Simulation summary

According to HSE06 (partly with r²SCAN force constants) + T-matrix and Boltzmann transport, the point defect Sb_Ga in monoclinic Ga2O3 (neutral defects on octahedrally coordinated Ga sites at 1×10²⁰ cm⁻³) (remark: the same calculation in r2SCAN missed its lab check) has a mean phonon scattering rate at 1.5 THz due solely to defect-induced IFC changes of 4.6 ns⁻¹, a mean phonon scattering rate at 2 THz due solely to defect-induced IFC changes of 80 ns⁻¹, a mean phonon scattering rate at 3 THz due solely to defect-induced IFC changes of 52 ns⁻¹, a mean phonon scattering rate at 4 THz due solely to defect-induced IFC changes of 81 ns⁻¹ and a mean phonon scattering rate at 6 THz due solely to defect-induced IFC changes of 64 ns⁻¹.
At the HSE06 (partly with r²SCAN force constants) + T-matrix and Boltzmann transport level, the point defect Ca_Zn in wurtzite ZnO [P6_3mc] (with 1 × 10²⁰ cm⁻³ of charge-neutral defects) (remark: the same calculation in r2SCAN missed its lab check) shows a mean phonon scattering rate at 1.5 THz due solely to defect-induced IFC changes of 3.5 ns⁻¹, a mean phonon scattering rate at 2 THz due solely to defect-induced IFC changes of 18 ns⁻¹, a mean phonon scattering rate at 3 THz due solely to defect-induced IFC changes of 37 ns⁻¹ and a mean phonon scattering rate at 4 THz due solely to defect-induced IFC changes of 15 ns⁻¹.
According to PBEsol (partly with r²SCAN force constants) + T-matrix and Boltzmann transport, the point defect Co_C in 4H-SiC [P6_3mc] (4H structure, cobalt shifted off the quasicubic carbon site to an interstitial-like position next to the vacancy, 1×10²⁰ defects per cm³ in the -1 charge state, ignoring scattering by free carriers) (remark: the same calculation in r2SCAN missed its lab check on dopants that give free carriers; the defect's scattering is probably a little low; from a small supercell, whose images affect the defect strongly) has a mean phonon scattering rate at 2 THz due solely to defect-induced IFC changes of 1.1 ns⁻¹, a mean phonon scattering rate at 3 THz due solely to defect-induced IFC changes of 8.0 ns⁻¹, a mean phonon scattering rate at 4 THz due solely to defect-induced IFC changes of 52 ns⁻¹, a mean phonon scattering rate at 6 THz due solely to defect-induced IFC changes of 110 ns⁻¹, a mean phonon scattering rate at 8 THz due solely to defect-induced IFC changes of 160 ns⁻¹ and a mean phonon scattering rate at 12 THz due solely to defect-induced IFC changes of 160 ns⁻¹.
At the HSE06 (partly with r²SCAN force constants) + T-matrix and Boltzmann transport level, Y on B's site in BN [F-43m] (neutral, 1e20 defects/cm³) (remark: the same calculation in r2SCAN missed its lab check; from a small supercell, whose images affect the defect strongly) shows a mean phonon scattering rate at 3 THz due solely to defect-induced IFC changes of 1.8 ns⁻¹, a mean phonon scattering rate at 4 THz due solely to defect-induced IFC changes of 7.1 ns⁻¹, a mean phonon scattering rate at 6 THz due solely to defect-induced IFC changes of 77 ns⁻¹, a mean phonon scattering rate at 8 THz due solely to defect-induced IFC changes of 550 ns⁻¹, a mean phonon scattering rate at 12 THz due solely to defect-induced IFC changes of 200 ns⁻¹ and a mean phonon scattering rate at 16 THz due solely to defect-induced IFC changes of 150 ns⁻¹.
According to PBEsol (partly with r²SCAN force constants) + T-matrix and Boltzmann transport, P on O's site in MgO [Fm-3m] (neutral, 1 unpaired electron, 1e20 defects/cm³) (remark: the same calculation in r2SCAN missed its lab check; leaves out scattering by the defect's spin or reorientation; the change in the bonds probably reaches beyond the atoms calculated; sensitive to a small gap between the defect's levels) has a mean phonon scattering rate at 2 THz due solely to defect-induced IFC changes of 3.9 ns⁻¹, a mean phonon scattering rate at 3 THz due solely to defect-induced IFC changes of 32 ns⁻¹, a mean phonon scattering rate at 4 THz due solely to defect-induced IFC changes of 160 ns⁻¹, a mean phonon scattering rate at 6 THz due solely to defect-induced IFC changes of 330 ns⁻¹, a mean phonon scattering rate at 8 THz due solely to defect-induced IFC changes of 210 ns⁻¹ and a mean phonon scattering rate at 12 THz due solely to defect-induced IFC changes of 250 ns⁻¹.
According to r²SCAN + T-matrix and Boltzmann transport, the point defect Ti_i in diamond cubic Si (defect density 1e20 cm-3, +1 charge state, 3 unpaired spins, electron-phonon scattering not included) (remark: this method missed its lab check on dopants that give free carriers; leaves out scattering by the defect's spin or reorientation) has a mean phonon scattering rate at 1 THz due solely to defect-induced IFC changes of 0.021 ns⁻¹, a mean phonon scattering rate at 1.5 THz due solely to defect-induced IFC changes of 0.12 ns⁻¹, a mean phonon scattering rate at 2 THz due solely to defect-induced IFC changes of 0.44 ns⁻¹, a mean phonon scattering rate at 3 THz due solely to defect-induced IFC changes of 4.5 ns⁻¹, a mean phonon scattering rate at 4 THz due solely to defect-induced IFC changes of 52 ns⁻¹ and a mean phonon scattering rate at 6 THz due solely to defect-induced IFC changes of 130 ns⁻¹.
According to PBEsol (partly with r²SCAN force constants) + T-matrix and Boltzmann transport, the point defect Sn_In in c-In2O3 (In(S6) site, q = +1, without phonon-carrier scattering, n_def = 1e20 cm⁻³) (remark: the same calculation in r2SCAN missed its lab check on dopants that give free carriers; the defect's scattering is probably a little low) has a mean phonon scattering rate at 0.5 THz due solely to defect-induced IFC changes of 0.0021 ns⁻¹, a mean phonon scattering rate at 1 THz due solely to defect-induced IFC changes of 0.032 ns⁻¹, a mean phonon scattering rate at 1.5 THz due solely to defect-induced IFC changes of 0.16 ns⁻¹, a mean phonon scattering rate at 2 THz due solely to defect-induced IFC changes of 0.54 ns⁻¹, a mean phonon scattering rate at 3 THz due solely to defect-induced IFC changes of 6.9 ns⁻¹ and a mean phonon scattering rate at 4 THz due solely to defect-induced IFC changes of 11 ns⁻¹.
According to HSE06 (partly with r²SCAN force constants) + T-matrix and Boltzmann transport, V on Zn's site in ZnInGaO4 [R3m] (ordered model, charge +3, no free-carrier scattering, 1e20 defects/cm³) (remark: the same calculation in r2SCAN missed its lab check on dopants that give free carriers; the defect's scattering is probably a little low; the real, disordered material conducts heat much less well) has a mean phonon scattering rate at 0.5 THz due solely to defect-induced IFC changes of 0.12 ns⁻¹, a mean phonon scattering rate at 1 THz due solely to defect-induced IFC changes of 2.1 ns⁻¹, a mean phonon scattering rate at 1.5 THz due solely to defect-induced IFC changes of 16 ns⁻¹, a mean phonon scattering rate at 2 THz due solely to defect-induced IFC changes of 130 ns⁻¹, a mean phonon scattering rate at 3 THz due solely to defect-induced IFC changes of 86 ns⁻¹ and a mean phonon scattering rate at 4 THz due solely to defect-induced IFC changes of 120 ns⁻¹.